Simulation summary

| compound | system | method | remark | length of the shortest indium–oxygen bond [Å] | length of the longest indium–oxygen bond [Å] |
|---|---|---|---|---|---|
| OH-terminated bixbyite In2O3(111) with a bridging OH density of 3.4 nm⁻² | surface In atom (bonded to 5 O; 1.5 Å below the adsorbate-free surface's top heavy atom) beside the adsorbed product of the step O-H* + GaMe3 → O-GaMe2* + CH4, surface coverage 0.56 nm⁻² | r2SCAN+rVV10 | the product may have lower forms | 2.09 | 2.27 |